Simulation summary

compound; symmetry; case; functional; minimum W–P interatomic distance in charge state +3 [Å]; minimum W–Al interatomic distance in charge state +2 [Å]; minimum W–Al interatomic distance in charge state +1 [Å]; minimum W–Al interatomic distance in charge state 0 [Å]
InAl3P4; P-43m; interstitial W, an ordered alloy; DD-RSH-CAM; 2.63; 2.56; 2.55; 2.53